Computed values

crystal & space group & functional & result \\
\hline
C20H20F6PS12 & P1, No. 1 & r²SCAN+rVV10 & unscreened plasma frequency 0.68 eV; Fermi velocity v_F (rms) 1.44 ×10⁵ m/s; ρ_0λ product 160 ×10⁻¹⁶ Ω m²; smallest principal plasma frequency 0.03 eV; largest principal plasma frequency 1.15 eV; resistivity × MFP along the best axis 55.9 ×10⁻¹⁶ Ω m² \\
BaCaNiZn & R3m & r²SCAN+rVV10 & unscreened plasma frequency 2.88 eV; Fermi velocity v_F (rms) 4.12 ×10⁵ m/s; ρ_0λ product 26.4 ×10⁻¹⁶ Ω m²; smallest principal plasma frequency 2.69 eV; largest principal plasma frequency 2.97 eV; resistivity × MFP along the best axis 24.1 ×10⁻¹⁶ Ω m² \\
Ra2EuTeO6 & Fm-3m & r2SCAN meta-GGA & unscreened plasma frequency 0.51 eV; Fermi velocity v_F (rms) 1.49 ×10⁵ m/s; ρ_0λ product 479 ×10⁻¹⁶ Ω m²; spin polarisation of the current 33 % \\
YPd5Sn2 & Immm, No. 71 & r2SCAN meta-GGA & unscreened plasma frequency 4.15 eV; Fermi velocity v_F (rms) 5.59 ×10⁵ m/s; ρ_0λ product 17.6 ×10⁻¹⁶ Ω m²; smallest principal plasma frequency 2.91 eV; largest principal plasma frequency 5.09 eV; resistivity × MFP along the best axis 11.5 ×10⁻¹⁶ Ω m² \\
Ca2Pd6InB & C2/m, No. 12 & r2SCAN meta-GGA & unscreened plasma frequency 3.97 eV; Fermi velocity v_F (rms) 5.86 ×10⁵ m/s; ρ_0λ product 19.0 ×10⁻¹⁶ Ω m²; smallest principal plasma frequency 3.51 eV; largest principal plasma frequency 4.73 eV; resistivity × MFP along the best axis 14.0 ×10⁻¹⁶ Ω m² \\
Y3MgPd2 & P4/mmm, No. 123 & r2SCAN meta-GGA & unscreened plasma frequency 4.46 eV; Fermi velocity v_F (rms) 5.07 ×10⁵ m/s; ρ_0λ product 13.3 ×10⁻¹⁶ Ω m²; smallest principal plasma frequency 3.60 eV; largest principal plasma frequency 4.84 eV; resistivity × MFP along the best axis 11.9 ×10⁻¹⁶ Ω m² \\
ScCoRuP2 & I-4m2 & r2SCAN meta-GGA & unscreened plasma frequency 4.20 eV; Fermi velocity v_F (rms) 4.75 ×10⁵ m/s; ρ_0λ product 13.9 ×10⁻¹⁶ Ω m²; smallest principal plasma frequency 3.63 eV; largest principal plasma frequency 5.14 eV; resistivity × MFP along the best axis 10.1 ×10⁻¹⁶ Ω m² \\
BaMg7Al5 & Imm2 & r2SCAN meta-GGA & unscreened plasma frequency 4.85 eV; Fermi velocity v_F (rms) 6.90 ×10⁵ m/s; ρ_0λ product 15.4 ×10⁻¹⁶ Ω m²; smallest principal plasma frequency 3.90 eV; largest principal plasma frequency 5.83 eV; resistivity × MFP along the best axis 11.6 ×10⁻¹⁶ Ω m² \\
CaPtGeSi2 & I4mm, No. 107 & r2SCAN meta-GGA & unscreened plasma frequency 4.48 eV; Fermi velocity v_F (rms) 7.16 ×10⁵ m/s; ρ_0λ product 18.7 ×10⁻¹⁶ Ω m²; smallest principal plasma frequency 4.03 eV; largest principal plasma frequency 4.69 eV; resistivity × MFP along the best axis 18.1 ×10⁻¹⁶ Ω m² \\
CaLaAgAl & F-43m, No. 216 & r2SCAN meta-GGA & unscreened plasma frequency 4.04 eV; Fermi velocity v_F (rms) 4.80 ×10⁵ m/s; ρ_0λ product 15.6 ×10⁻¹⁶ Ω m² \\
SrMgPt2Zn2 & P-3m1 & r2SCAN meta-GGA & unscreened plasma frequency 5.10 eV; Fermi velocity v_F (rms) 7.58 ×10⁵ m/s; ρ_0λ product 15.3 ×10⁻¹⁶ Ω m²; smallest principal plasma frequency 3.72 eV; largest principal plasma frequency 5.67 eV; resistivity × MFP along the best axis 12.6 ×10⁻¹⁶ Ω m² \\
CaAu3Sb2 & Immm, No. 71 & r2SCAN meta-GGA & unscreened plasma frequency 3.31 eV; Fermi velocity v_F (rms) 5.89 ×10⁵ m/s; ρ_0λ product 28.5 ×10⁻¹⁶ Ω m²; smallest principal plasma frequency 2.63 eV; largest principal plasma frequency 3.92 eV; resistivity × MFP along the best axis 21.6 ×10⁻¹⁶ Ω m² \\
Ta4MoC4 & I4/m, No. 87 & r2SCAN meta-GGA & unscreened plasma frequency 3.97 eV; Fermi velocity v_F (rms) 5.42 ×10⁵ m/s; ρ_0λ product 18.4 ×10⁻¹⁶ Ω m²; smallest principal plasma frequency 3.32 eV; largest principal plasma frequency 4.25 eV; resistivity × MFP along the best axis 15.8 ×10⁻¹⁶ Ω m² \\
ZrTiCuAu & P4mm, No. 99 & r2SCAN meta-GGA & unscreened plasma frequency 4.05 eV; Fermi velocity v_F (rms) 4.34 ×10⁵ m/s; ρ_0λ product 13.6 ×10⁻¹⁶ Ω m²; smallest principal plasma frequency 3.64 eV; largest principal plasma frequency 4.23 eV; resistivity × MFP along the best axis 12.4 ×10⁻¹⁶ Ω m² \\
Tb2Ru3Ge5 & Ibam, No. 72 & r2SCAN meta-GGA & unscreened plasma frequency 1.45 eV; Fermi velocity v_F (rms) 3.42 ×10⁵ m/s; ρ_0λ product 87.0 ×10⁻¹⁶ Ω m²; smallest principal plasma frequency 0.81 eV; largest principal plasma frequency 1.92 eV; resistivity × MFP along the best axis 54.2 ×10⁻¹⁶ Ω m² \\
Ni15Al4Si & P4/mmm, No. 123 & r2SCAN meta-GGA & unscreened plasma frequency 3.28 eV; Fermi velocity v_F (rms) 2.77 ×10⁵ m/s; ρ_0λ product 15.0 ×10⁻¹⁶ Ω m²; smallest principal plasma frequency 2.83 eV; largest principal plasma frequency 3.49 eV; resistivity × MFP along the best axis 13.5 ×10⁻¹⁶ Ω m² \\
VCr2Si & Ama2, No. 40 & r2SCAN meta-GGA & unscreened plasma frequency 3.20 eV; Fermi velocity v_F (rms) 2.89 ×10⁵ m/s; ρ_0λ product 14.7 ×10⁻¹⁶ Ω m²; smallest principal plasma frequency 2.71 eV; largest principal plasma frequency 3.88 eV; resistivity × MFP along the best axis 10.2 ×10⁻¹⁶ Ω m² \\
NiSnS & P213, No. 198 & r2SCAN meta-GGA & unscreened plasma frequency 0.50 eV; Fermi velocity v_F (rms) 1.48 ×10⁵ m/s; ρ_0λ product 339 ×10⁻¹⁶ Ω m² \\
Sr4ZnSi3 & Pmm2, No. 25 & r2SCAN meta-GGA & unscreened plasma frequency 1.84 eV; Fermi velocity v_F (rms) 3.32 ×10⁵ m/s; ρ_0λ product 56.0 ×10⁻¹⁶ Ω m²; smallest principal plasma frequency 0.41 eV; largest principal plasma frequency 2.38 eV; resistivity × MFP along the best axis 36.1 ×10⁻¹⁶ Ω m² \\
Ta4Cr & I4/m & r2SCAN meta-GGA & unscreened plasma frequency 5.33 eV; Fermi velocity v_F (rms) 4.15 ×10⁵ m/s; ρ_0λ product 7.57 ×10⁻¹⁶ Ω m²; smallest principal plasma frequency 4.52 eV; largest principal plasma frequency 6.66 eV; resistivity × MFP along the best axis 4.99 ×10⁻¹⁶ Ω m² \\
La2Ni3IrSb4 & P-4m2 & r2SCAN meta-GGA & unscreened plasma frequency 3.40 eV; Fermi velocity v_F (rms) 4.40 ×10⁵ m/s; ρ_0λ product 20.7 ×10⁻¹⁶ Ω m²; smallest principal plasma frequency 2.83 eV; largest principal plasma frequency 3.65 eV; resistivity × MFP along the best axis 17.2 ×10⁻¹⁶ Ω m² \\
Ba4Zn3 & R-3m, No. 166 & r2SCAN meta-GGA & unscreened plasma frequency 2.91 eV; Fermi velocity v_F (rms) 3.62 ×10⁵ m/s; ρ_0λ product 22.0 ×10⁻¹⁶ Ω m²; smallest principal plasma frequency 2.80 eV; largest principal plasma frequency 2.97 eV; resistivity × MFP along the best axis 21.3 ×10⁻¹⁶ Ω m² \\
Ba9Sn3N2 & P-3m1, No. 164 & r2SCAN meta-GGA & unscreened plasma frequency 0.80 eV; Fermi velocity v_F (rms) 2.53 ×10⁵ m/s; ρ_0λ product 243 ×10⁻¹⁶ Ω m²; smallest principal plasma frequency 0.79 eV; largest principal plasma frequency 0.82 eV; resistivity × MFP along the best axis 240 ×10⁻¹⁶ Ω m² \\
Ir2MnAl & P4/mmm, No. 123 & r2SCAN meta-GGA & unscreened plasma frequency 2.69 eV; Fermi velocity v_F (rms) 3.32 ×10⁵ m/s; ρ_0λ product 26.1 ×10⁻¹⁶ Ω m²; smallest principal plasma frequency 1.30 eV; largest principal plasma frequency 3.17 eV; resistivity × MFP along the best axis 19.8 ×10⁻¹⁶ Ω m² \\